Compound; Symmetry; Case; Method; Mass that the first step gives off as Cl2 [%]
YBrCl4; P21; species: Cl2, start: crystal; r2SCAN+rVV10; 11.4